Formula  Symmetry  System  Theory  Remark  Result
slab model of the tetragonal Hf₀.₅Zr₀.₅O₂ (101) surface (P42/nmc, free-standing, 5 cation layers)  -  indices based on a 3.6 × 3.6 × 5.2 Å unit cell, layered Hf/Zr ordering, 3 adsorbed HCl per face, 45 Å² surface cell  PBEsol on r2SCAN+rVV10 geometries  not checked against measurements  energy of the crystal that it was cut from relative to the bulk monoclinic (P21/c) phase 106.6 meV per cation
corundum (Al₂O₃)  -  nitrogen at an interstitial site, charge +1, spin 1, about C1 symmetry, nucleus: O with 1 N at 1.26 Å and 2 Al at 1.86 to 2.16 Å, 1.26 Å from the atom with the most spin  HSE06  a lower, rearranged state exists; the ground state is unsure  net p spin on the atom (in its PAW sphere) 0.462 electrons
the gas-phase dissociative electron attachment e⁻ + GeH2(CF3) → GeH(CF3) + H⁻  -  -  CCSD(T)//ωB97X-D3(BJ)  not checked against measurements  thermochemical threshold energy at 0 K 1.59 eV
vapor-phase oxidative addition reaction between Rh(acac)(CO) and HI yielding RhH(acac)I(CO)  -  acac: acetylacetonate  PW6B95-D3(BJ)//ωB97X-D3(BJ)  the same calculation in ωB97M-V missed its lab check on transition metals' reaction enthalpies  reaction enthalpy at 298 K -151.9 kJ/mol
layered hexagonal (held flat) AlN with Gd on 33.3% of the cation sites  -  stress-free, one quasi-random Al32Gd16N48 cell  r2SCAN+rVV10  -  effective coordination number of Al 3.9; mean bond length of Al 1.950 Å; effective coordination number of Gd 4.6; mean bond length of Gd 2.283 Å; effective coordination number of N 3.4; mean bond length of N 2.001 Å
formation of AlCl₂* and N(CH₃)₂* from Al(N(CH₃)₂)Cl₂* on the Al₃Ta(110) surface terminated by aluminum  -  -  optB88-vdW//rev-vdW-DF2  the same calculation in rev-vdW-DF2 missed its lab check  activation barrier from the adsorbed reactant 1.16 eV; energy of the transition state relative to the gas-phase reactant -1.58 eV
(0001) surface of graphite  -  one impact of a neutral 14 eV Ar atom, impact at 45° to the surface normal on a slab at 0 K, incoming line at perpendicular distances of 1.26 and 0.43 Å from two uppermost C atoms, depth positive below the highest host atom and negative above  r2SCAN molecular dynamics  one trajectory, not a mean  distance from the projectile to its nearest atom (at 1.3 fs) 3.47 Å; distance from the projectile to its nearest atom (at 9.2 fs) 3.01 Å; distance from the projectile to its nearest atom (at 17.2 fs) 2.53 Å; distance from the projectile to its nearest atom (at 25.6 fs) 2.10 Å; distance from the projectile to its nearest atom (at 33.1 fs) 2.06 Å; distance from the projectile to its nearest atom (at 35.2 fs) 2.11 Å
SiCl₂F–NiSi(010) adsorption system (nickel/silicon surface termination, Miller indices in the b < a < c setting)  -  -  r2SCAN+rVV10//rev-vdW-DF2  the same calculation in rev-vdW-DF2 missed its lab check  formation energy (against HF(g), SiH4(g), HCl(g) and H2(g)) -4.13 eV
the reaction COH* → CO* + H* on Al-terminated Al3Ti(110)  -  -  r2SCAN+rVV10//rev-vdW-DF2  not checked against measurements  reaction energy (each species adsorbed separately) -0.82 eV
Ru  P63/mmc  O-O pair (interstitial O), 96-site supercell  RPBE on rescaled r2SCAN geometries  not checked against measurements; the interaction reaches far, so further shells and periodic images may matter  binding energy (of the most stable configuration found, positive if they attract) 0.424 eV
gas-phase reaction Ru(PF3)5 → Ru(PF3)4 + PF3  -  -  CCSD(T)//PBE0-D3(BJ)  the same calculation in ωB97M-V missed its lab check  reaction enthalpy at 298 K 179.4 kJ/mol
rhombohedral GaInO₄Zn  R3m, #160  substitutional antimony impurity at the gallium site, ordered approximant, zero net defect charge  PBEsol (partly with r2SCAN force constants) + T-matrix  not checked against measurements; the real, disordered material conducts heat much less well  resonant phonon-scattering frequency 1.5 THz
Zn and Hf co-doped wurtzite GaN (16.7% and 16.7% of cation sites, respectively)  -  (0001) film, equibiaxial strain 0%, one SQS realization, cell contents Ga₃₂Zn₈Hf₈N₄₈  r2SCAN  not checked against measurements  static permittivity perpendicular to c (at fixed strain) 10.79; static permittivity along c (at fixed strain) 13.39
B on the Si site at the coincidence interface between B20 CoSi(001) and O-terminated α-quartz SiO₂(0001)  -  one solute atom per 1.54 nm², with SiO₂ strained 2.9% and 1.8% to fit a 8:7 surface-cell match at 0° rotation  r2SCAN  not checked against measurements; an idealized interface, with no sites tried inside the SiO2; the partner has distorted; the host has moments that may be an artifact; the interface was relaxed in a higher electronic state  segregation energy from a substitutional site in bulk CoSi (negative if bound) (most stable site) -1.26 eV
atomic H adsorbed on Ir(111) precovered with 1.9 (MeCp) per nm²  -  1.61 nm² surface supercell  r2SCAN+rVV10//rev-vdW-DF2  the same calculation in rev-vdW-DF2 missed its lab check on clean surfaces  formation energy (against H2(g)) -0.55 eV
diamond cubic Si  Fd-3m  Ga on Si's site next to interstitial C, net spin 1 μB at charge 0 and 0 μB at charge -1, in a metastable form at charge -1  DD-r2SCAN  such values missed their lab check  vertical photoionization energy (electron release from charge -1) 0.19 eV; vertical emission energy if radiative (hole capture at charge -1) 0.96 eV; vertical photoionization energy (hole release from charge 0) 1.11 eV
bare Mo(110) vs. AlN(0001) with θ(NH₂) = 0.75 and θ(NH₃) = 0.25 per top Al atom  -  initial uptake of MoO2Cl2 after the inhibitor butanal (100 Pa; a layer with a one-molecule gap in each cell wherever it stays), precursor gas at 10 Pa  transition-state theory on optB88-vdW//r2SCAN+rVV10 (no better than guessing on published processes)  r2SCAN+rVV10 missed its lab check on sticking probabilities; first steps on ideal surfaces, not a film's selectivity; the limits are for a further step that takes 1 s or no time; this approach missed its lab check on selectivity; uptake on AlN is rough; uptake on Mo(110) is rough  lower limit of log10 of the uptake rate on Mo(110) over that on AlN (250 °C) 3.0; lower limit of log10 of the uptake rate on Mo(110) over that on AlN (400 °C) 3.7; lower limit of log10 of the uptake rate on Mo(110) over that on AlN (550 °C) 3.6; upper limit of log10 of the uptake rate on Mo(110) over that on AlN (250 °C) 6.0; upper limit of log10 of the uptake rate on Mo(110) over that on AlN (400 °C) 5.9; upper limit of log10 of the uptake rate on Mo(110) over that on AlN (550 °C) 5.4
a parallel bilayer of MoSe2 on WSe2 in AbA CaC stacking  -  sites lettered from the bottom, anions in capitals, strained to a common lattice, in an applied vertical field D/ε0, positive upward, atoms held fixed  r2SCAN+rVV10  not checked against measurements  computed band gap at 2 V/nm 1.398 eV
a single Ru adatom on one layer of pseudomorphic Co on Cu(111)  -  -  transition-state theory on PBEsol  not checked against measurements; the added element's arrangement is assumed; only a scale, as the barrier is under 3 kT  rate per path of hopping in the easiest direction (100 °C) 1.5e+11 s⁻¹; rate per path of hopping in the easiest direction (250 °C) 3.3e+11 s⁻¹; rate per path of hopping in the easiest direction (400 °C) 5e+11 s⁻¹
O3 adsorbed on Ge(100)-(2×1), with one OH and one H on each dimer, and every OH on the same side of the row  -  coverage 0.78 per nm², intact  rev-vdW-DF2//r2SCAN+rVV10  not checked against measurements; at best metastable, as a reacted form is lower in r2SCAN+rVV10; a bond of the surface opens  adsorption energy (negative if bound) -1.30 eV
cubic NiSi₂  Fm-3m, #225  free-standing 1.26 nm thick (100) film, 9-layer slab, Si-terminated on both sides  RPBE on rescaled r2SCAN geometries  not checked against measurements  excess energy over the bulk crystal (0 K, surplus atoms referred to diamond Si) 0.176 eV/atom; excess energy per nominal surface area (0 K, surplus atoms referred to diamond Si) 1.32 J/m²
Al atom dissolved interstitially in amorphous TiSi₂O₆  -  q = +3, cell-to-cell mean  DD-PBE0 on r2SCAN geometries  not checked against measurements; a learned potential made the glass  barrier to migrate 10 Å from its lowest site 3.08 eV
Fd-3m Ge_(1−x)B_x with x = 0.463% (2.0×10²⁰ substitutional B atoms per cm³)  -  periodic dopants in the neutral charge state, undoped r2SCAN lattice vectors, spin-orbit effects omitted, bottom of the conduction band taken at L  LAK on r2SCAN geometries  not checked against measurements  Fermi level below the valence band edge 0.149 eV; Fermi level below the conduction band edge 0.892 eV
β-Si3N4(0001) with 6.0 NH2 and 6.0 NH per nm²  -  band of the wag of NH2 bonded to Hf and Si (mixed with the Si-N stretch of NH2 bonded to Hf and Si; the lower in wavenumber of 2 such; one mode per cell) at the reacting site after the step N-H* + Hf(OMe)4 → N-Hf(OMe)3* + MeOH, 1.5 nm² cell  r2SCAN+rVV10  not checked against measurements; the product may have lower forms  infrared intensity (per cell, field normal to the surface) 8.3 km/mol